At the r2SCAN level, Ag<sub>6</sub>RhF<sub>12</sub> (R-3) shows an elastic constant (C15) of -1.2 GPa.
At the r2SCAN+U level, La<sub>2</sub>CoGeO<sub>6</sub> (P2<sub>1</sub>/c) shows an elastic constant (C11) of 289 GPa, an elastic constant (C12) of 117 GPa, an elastic constant (C13) of 137 GPa, an elastic constant (C22) of 235 GPa, an elastic constant (C23) of 107 GPa and an elastic constant (C33) of 257 GPa.
At the r2SCAN+U level, BiNi<sub>2</sub>InO<sub>6</sub> (R3) shows an elastic constant (C15) of -0.4 GPa.
At the r2SCAN level, MoFe<sub>2</sub>B<sub>4</sub> (Immm) shows an elastic constant (C44) of 175 GPa, an elastic constant (C55) of 211 GPa and an elastic constant (C66) of 216 GPa.